Calculated properties

Task: estimate the r2SCAN result for Sn$_2$CaS$_3$ [P2$_1$/m, no. 11].
Answer: mean Bader charge on calcium atoms 1.54 e, mean Bader charge on tin atoms 1.04 e and mean Bader charge on sulfur atoms -1.21 e

Q: What does r2SCAN give for VFe4Al3 [P4/mmm]?
A: The mean Bader charge on vanadium atoms is 1.00 e, the mean Bader charge on iron atoms is -1.49 e and the mean Bader charge on aluminum atoms is 1.66 e.

Q: What does r2SCAN give for BaAg4In2 [I4/mcm]?
A: The mean Bader charge on barium atoms is 1.26 e, the mean Bader charge on silver atoms is -0.38 e and the mean Bader charge on indium atoms is 0.13 e.

Task: estimate the r2SCAN result for Sr2Zn3Ga [Cm].
Answer: mean Bader charge on strontium atoms 1.32 e, mean Bader charge on zinc atoms -0.59 e and mean Bader charge on gallium atoms -0.85 e

Task: estimate the r²SCAN+U result for Sc$_2$FeBiO$_6$ [R3, no. 146].
Answer: mean Bader charge on bismuth atoms 1.90 e, mean Bader charge on iron atoms 1.91 e, mean Bader charge on scandium atoms 2.10 e and mean Bader charge on oxygen atoms -1.33 e

Q: What does r²SCAN+rVV10 give for Cs2RbPb2I7 [I4/mmm]?
A: The mean Bader charge on cesium atoms is 0.85 e, the mean Bader charge on rubidium atoms is 0.90 e, the mean Bader charge on lead atoms is 0.98 e and the mean Bader charge on iodine atoms is -0.65 e.

Q: What does r2SCAN give for Ir$_4$La$_3$Si$_4$ [Immm, no. 71]?
A: The mean Bader charge on lanthanum atoms is 1.59 e, the mean Bader charge on iridium atoms is -1.54 e and the mean Bader charge on silicon atoms is 0.35 e.

Task: estimate the r2SCAN result for FeNbGe [Pnma, no. 62].
Answer: mean Bader charge on niobium atoms 1.00 e, mean Bader charge on iron atoms 0.07 e and mean Bader charge on germanium atoms -1.07 e